* rhombohedral PaSbH2 (R-3m, #166): DFT (r2SCAN) mean energy of the filled antimony 5p states measured from the valence band edge -1.78 eV, H 1s orbital occupancy per atom 0.9, mean energy of the filled hydrogen 1s states measured from the valence band edge -4.65 eV
* rhombohedral ScInS2 (R-3m, #166): r2SCAN + SOC spin-orbit-induced spin splitting in the valence band 0.00 meV, linear spin-splitting coefficient for holes 0.00 eV Å, conduction-band spin splitting 0.00 meV, linear spin-splitting coefficient of the conduction band 0.00 eV Å
* triclinic C16H18Cl2N2O10Pd (P-1, #2): r2SCAN+rVV10 shifted to the HSE06 gap direct absorption edge (α = 1 μm⁻¹) 4.25 eV, theoretical optical absorption onset relative to Eg 0.44 eV, direct absorption edge (α = 10 μm⁻¹) 5.03 eV, direct absorption coefficient at 589 nm 0.00 per μm, ideal solar cell efficiency η (thickness L = 0.5 μm, direct absorption) 0.0 %
* tetragonal Ni5Rh4 (I4/mmm, #139): DFT (r2SCAN) average Bader charge of Ni 0.14 e, average Bader charge of Rh -0.17 e